We ran SevenNet-l3i5 (machine-learned potential) on Ru3Rh3Co2 (R-3m) and found that its bulk modulus is 253 GPa.
When ScPd₂In₇ (#139) is calculated with DFT (PBEsol), the bulk modulus is 80 GPa.
When MgHgO₂ (#166) is calculated with HSE06 hybrid DFT, the bulk modulus is 103 GPa.
When SnPb₂CdTe₄ (#10) is calculated with DFT (PBEsol), the bulk modulus is 48 GPa.
When In2GaTe2Se (I4mm) is calculated with DFT (PBEsol), the bulk modulus is 53 GPa.
When VTaNbC₃ (#156) is calculated with HSE06 hybrid DFT, the bulk modulus is 336 GPa.
When In3Ga3P2As4 (C222) is calculated with MACE-MPA-0+D3(BJ) (machine-learned potential), the bulk modulus is 67 GPa.
We ran DFT (PBEsol) on CoCu2 (P-6m2) and found that its bulk modulus is 190 GPa.
We ran SevenNet-l3i5 (machine-learned potential) on Cs2SiH2F4 (C2/m) and found that its bulk modulus is 10 GPa.
We ran SG4 on Cu₂InGaS₄ (#121) and found that its bulk modulus is 82 GPa.
We ran MACE-MPA-0 (machine-learned potential) on Pt₂NiCu₃ (#141) and found that its bulk modulus is 168 GPa.
When Ba₃In₂BiSb₃ (#8) is calculated with MACE-MPA-0 (machine-learned potential), the bulk modulus is 25 GPa.
We ran DFT (PBEsol) on CaMg₂CdSe₄ (#139) and found that its bulk modulus is 62 GPa.
We ran DFT (PBEsol) on Ca₂In₃ (#43) and found that its bulk modulus is 40 GPa.
We ran PET-OMAD-S (machine-learned potential) on Ta3Pt (Pm-3n) and found that its bulk modulus is 225 GPa.
We ran DFT (PBEsol) on Sc₃O (#167) and found that its bulk modulus is 93 GPa.
When TaV₂Fe₃ (#123) is calculated with PET-OMat-S (machine-learned potential), the bulk modulus is 213 GPa.
We ran DFT (PBEsol) on K₂PdS₂ (#55) and found that its bulk modulus is 35 GPa.
When Ru₅Ir₃AgCu (#156) is calculated with PET-OMat-S (machine-learned potential), the bulk modulus is 243 GPa.
We ran MACE-MPA-0 (machine-learned potential) on NaMg2AlS4 (I-42m) and found that its bulk modulus is 48 GPa.
When Al3GaPAs2Sb (P1) is calculated with PET-OMat-S (machine-learned potential), the bulk modulus is 63 GPa.
We ran DFT (PBEsol) on V₄WIr₅ (#123) and found that its bulk modulus is 313 GPa.
When Ta₅Rh₄Pd (#123) is calculated with DFT (PBEsol), the bulk modulus is 252 GPa.
When Zr₄TiPt (#38) is calculated with PET-OMat-S (machine-learned potential), the bulk modulus is 105 GPa.